r²SCAN+rVV10 gives the reaction [C4H10O3Si]H* + RuO4 → [C4H10O3Si]ORuO2(OH)* at a full inhibitor layer of butyltrihydroxysilane (bound by Si(nBu)(OH)3 → SiC4H11O3* + ½ H2; 5.1 per nm²) on clean Ru(0001) surface (1.57 nm² of surface per supercell) a reacting H-O distance at the transition state of 1.06 Å, a reacting C-O distance at the transition state of 2.36 Å and a reacting C-H distance at the transition state of 1.63 Å.